With PBEsol+DMFT, we obtain for a Rb atom occupying a Ba lattice site in NiBa2SbO6 in I4/mmm (on 1 of 6 sublattice sites) a highest long-lived on-site d-electron moment in the paramagnetic (PM) phase of 0.448 μB and a max. instantaneous d moment of 1.328 μB.

With DFT-PBEsol, we obtain for a neutral missing Zr atom (site 1 of 2) in Ti2Zr3N5 in I4/mmm (50-atom supercell, elemental reference states) (remark: doubtful) an E_form of 3.65 eV.

Calculations on a sheet of bulk Janus 2H-MoSSe (1 monolayer) with DFT (LDA) (remark: doubtful: it includes the strain energy of another functional's geometry) yield a heat of formation of -0.86 eV/atom.

Calculations on HgCd4Te5 in I-4m2 with Stillinger-Weber (force field) yield a mean atomic volume of 33.9 Å3/atom.

Calculations on Sn3In5Au4 in I-42m with DFT-PBEsol yield a heat of formation of -0.23 eV/atom.

With HISS+SOC, we obtain for the Ca4N2BrI (11-20) surface in R-3m (9.3 Å thin film) an electron affinity χ of 1.86 eV.

Calculations on Cs2CaZn2Se4 in C2/m with DFT-HSE06 yield a B_0 of 26 GPa.

Calculations on a substitutional Li dopant in 3R graphite (C) (on 1 of 64 sublattice sites) with DFT (LDA) (remark: doubtful: the moment doesn't fit the electron count, so bands are partly filled on this k-mesh) yield a total spin moment per cell of 1.539 μB and a maximum local spin moment of 0.239 μB.